| crystal | space group | theory | remark | result |
|---|---|---|---|---|
| tetragonal CsHI2 | I4/mcm | HSE06 | - | bulk modulus 7 GPa |
| rhombohedral BaSrPtZn | R3m | SevenNet-l3i5 (machine-learned potential) | - | elastic constant C44 0.89 GPa; Poisson's ratio (Hill average) 0.343; longitudinal speed of sound in a polycrystal 1.859 km/s; transverse speed of sound in a polycrystal 0.909 km/s; elastic Debye temperature 91.03 K |
| tetragonal IrNi2InB | P4/mmm | HSE06 | - | density of states within about 0.4 eV of the Fermi level 0.343 states/eV per atom |
| rhombohedral HfInSeS | R3m | HSE06 | doubtful: it includes the strain energy of another functional's geometry | formation energy -1.14 eV/atom |